| crystal | space group | functional | result |
|---|---|---|---|
| copper gold germanide (Cu4AuGe) | Imma | r2SCAN meta-GGA | mean Bader charge (Cu) 0.13 e; mean Bader charge (Au) -0.49 e; mean Bader charge (Ge) -0.02 e |
| Yb2CoOsO6 | P-1 | r²SCAN+U | energy of formation -2.34 eV per atom |